Simulation summary

ordered Sc1.5Ga0.5N (P63/mmc), element: Ga, at: M | r²SCAN, harmonic | one-dimensional root-mean-square displacement of gallium at 0 K from r2SCAN 0.0544 Å | one-dimensional root-mean-square displacement of gallium at 298 K from r2SCAN 0.143 Å